* single Nb-for-Ti substitution in the top atomic plane of the Si/Ti-terminated C54-TiSi<sub>2</sub>(131) slab, axes a < b < c: rev-vdW-DF2 (remark: this method missed its lab check on pure metals) E<sub>f</sub>(Nb_Ti) with respect to solid Nb and Ti 0.46 eV, segregation energy ΔE<sub>seg</sub> referenced to a like site 4.6 Å beneath the surface (negative values favour this site) 0.44 eV
* isolated Cu atom adsorbed at the B-type ledge of Re(0001) (triangular microfacet geometry): transition-state theory on PBEsol with r2SCAN+rVV10's prefactor (remark: the same calculation in r2SCAN+rVV10 missed its lab check on barriers) jump rate per path parallel to the step at its foot, 25 °C 44000 s⁻¹, jump rate per path parallel to the step at its foot, 100 °C 1.5e+06 s⁻¹, jump rate per path parallel to the step at its foot, 250 °C 8e+07 s⁻¹, jump rate per path parallel to the step at its foot, 400 °C 7.4e+08 s⁻¹
* gaseous SiCl2(NHMe2), name: dichloro(dimethylamine)silicon: binary-encounter-Bethe (BEB) theory on G0W0 levels//ωB97X-D3(BJ) (remark: not checked against measurements) total ionization cross section at an incident electron energy of 10 eV 0.429 Å², total ionization cross section at an incident electron energy of 12 eV 1.29 Å², total ionization cross section at an incident electron energy of 15 eV 3.68 Å², total ionization cross section at an incident electron energy of 20 eV 8.09 Å², total ionization cross section at an incident electron energy of 30 eV 14.2 Å², total ionization cross section at an incident electron energy of 50 eV 18.7 Å²
* aqueous complexation reaction [Ce(C<sub>2</sub>H<sub>4</sub>O<sub>2</sub>)(OH)(H<sub>2</sub>O)<sub>7</sub>]³⁺ + C<sub>2</sub>H<sub>3</sub>O<sub>2</sub>⁻ = [Ce(C<sub>2</sub>H<sub>3</sub>O<sub>2</sub>)<sub>2</sub>(H<sub>2</sub>O)<sub>6</sub>]²⁺ + 2 H<sub>2</sub>O, ligand, in any protonation state: acetate: ωB97M-V/C-PCM//B3LYP-D4 with no outer waters (remark: the same calculation in ωB97M-V/SMD missed its lab check) log stability constant (log₁₀ K) at 25 °C 23.6
* reaction H2O* + O* → 2 OH* on Si-terminated Mo3Si(110) precovered with 11.8 O per nm², 1.35 nm² cell: r2SCAN+rVV10//rev-vdW-DF2 (remark: the same calculation in rev-vdW-DF2 missed its lab check on clean surfaces' barriers; the surface itself rearranges; an adsorbed state may be short-lived; the layer has a lower arrangement that the search missed; the layer rearranges into a higher form than its reference, and a lower one may exist; a lower minimum lies just before the saddle; the top lies below the separated reactants or products) transition-state energy relative to the separately adsorbed reactants -0.12 eV
* gas-phase TS for protolytic formation of BH<sub>3</sub> from BH<sub>2</sub>Br and H<sub>2</sub> with release of HBr, singlet path: ωB97X-D3(BJ) incipient H–Br bond distance 1.58 angstrom, MBO(H···Br) for the bond being formed 0.58
* Rh(NH<sub>3</sub>)(OH)(H<sub>2</sub>O)<sub>4</sub>²⁺ (aq), octahedral, singlet: B3LYP-D4/C-PCM with no outer waters Rh–N(ammine) bond distance 2.025 angstrom, Rh–OH distance 1.968 angstrom, r<sub>min</sub>(Rh–O<sub>water</sub>) 2.054 angstrom, greatest rhodium–oxygen bond length to an aqua ligand 2.134 angstrom
* the second intermediate in the aqueous cleavage of the Si-O bond of Si(OH)2F-OSi(OH)3 (a cluster model of SiO2) by HF, 6 further explicit waters, etchant at 1 mol/L, associative path; at this point: adduct: ωB97M-V/SMD//B3LYP-D4 Si(central)–O(leaving) Wiberg index 0.35, q<sub>IAO</sub>(central Si) 1.99 e, IAO charge on the leaving O -0.87 e
* zinc-blende GaAs in F-43m, interstitial Co, in its lowest form at each charge: DD-r2SCAN diagonal component of the isotropic elastic dipole tensor, P<sub>11</sub> = P<sub>22</sub> = P<sub>33</sub> (charge state +1, E<sub>F</sub> at VBM, positive for lattice expansion) 3.2 eV
* NbSi<sub>2</sub> in P6<sub>2</sub>22, No. 180, tungsten at the silicon position: PBEsol on r2SCAN geometries (remark: not checked against measurements) dissolution energy of W with elemental bulk W and Si as reference states 2.84 eV
* AlN(10-10) passivated with one NH<sub>2</sub> group on every outermost Al and one H atom on every outermost N, band of the symmetric N-H stretch of weakly hydrogen-bonded NH2 bonded to Al (2 modes per cell) at the reacting site after the step N-H* + N-Hf(NH2)3* → (N)2Hf(NH2)2* + NH3 (earlier: HfCl4 binds at N-H and loses Cl as HCl, then NH3 replaces the grafted group's Cl with NH2, releasing HCl (three times)), 0.9 nm² cell: rev-vdW-DF2 (remark: the product may have lower forms) mean harmonic wavenumber weighted by IR intensity 3383 cm-1
* TiRu in Pm-3m, No. 221, silicon diffusion via vacancies, on Ru's site, paired with a vacancy of Ru: PBEsol on r2SCAN geometries (remark: the same calculation in r2SCAN missed its lab check; a structure wasn't relaxed in its final electronic state; an upper bound) activation energy for diffusion with a frozen-in vacancy concentration 3.81 eV